Computed values

Within DFT-LDA, Al1 Ga1 P2 (R3m) ((0001) biaxial strain, ε = -4.5%) is found to have an energy difference ΔE with respect to the unstrained lattice of 52.64 meV per atom and a direction-averaged in-plane stress σ_ip (positive for tension) of -9.803 GPa.
Mo2 Re1 (Fmmm) ((001) biaxial strain, ε = -2%) was studied in PET-OMat-S (machine-learned potential), where its energy difference ΔE with respect to the unstrained lattice equals 17.82 meV per atom and its direction-averaged in-plane stress σ_ip (positive for tension) equals -9.639 GPa.
Within vdW-DF-cx, calcite-type ScBO3 (R-3c) (+1.2% shear strain between [0001] and [1-100]) is found to have an energy difference ΔE with respect to the unstrained lattice of 0.367 meV per atom and a tangential stress of 0.984 GPa.
Within PET-OMAD-S (machine-learned potential), Ag2 Nb3 S6 Te1 (Amm2) ((001) biaxial strain, ε = -1.5%) is found to have an energy difference ΔE with respect to the unstrained lattice of 5.252 meV per atom and a direction-averaged in-plane stress σ_ip (positive for tension) of -3.062 GPa.